DFT results

Task: estimate the LAK ΔSCF on r²SCAN geometries result for an O atom (neighbours Ga at 1.88 Å (which has 4 O), In at 2.13 Å (6 O), In at 2.15 Å (5 O); 2.44 Å from the defect) at an O vacancy holding one H (charge +1; as H on metal; the missing O was bonded to 3 In and 1 Zn; nearest metals In at 2.1 Å, In at 2.1 Å, In at 2.5 Å, Zn at 2.7 Å and Ga at 3.1 Å) in a-InGaZnO4 obtained at a quenching rate of 3 K ps⁻¹ (remark: not checked against measurements; a learned potential made the glass; without the cell's charged background, about 0.2 eV higher per unit of positive charge).
Answer: O 1s binding energy relative to the average for oxygen in the defect-free film -0.15 eV

Q: What does transition-state theory on optB88-vdW//r²SCAN+rVV10 give for the reaction O-H* + RuCpEt(CO)2 → O-Ru(C5H5)(CO)2* + C2H6 (RuCpEt(CO)2 = dicarbonyl(cyclopentadienyl)(ethyl)ruthenium) at a full inhibitor layer of (dimethylamino)trimethylsilane (bound by SiMe3(NMe2) + H* → SiC3H9* + C2H7N; 2.8 per nm²), less one molecule per cell, on a-SiO2 with an OH site density of 4.1 sites/nm² (surface cell area 1.45 nm², p = 10 Pa) (remark: not checked against measurements; a spectator ligand has slipped on or left its metal; one patch of a glass that a learned potential made; the slab has a lower form; with estimated vibrations)?
A: The log10 of the site-normalised net rate (s⁻¹) at 150 °C, parallel reactions not considered is -21.7, the log10 of the site-normalised net rate (s⁻¹) at 250 °C, parallel reactions not considered is -17.8 and the log10 of the site-normalised net rate (s⁻¹) at 350 °C, parallel reactions not considered is -15.1.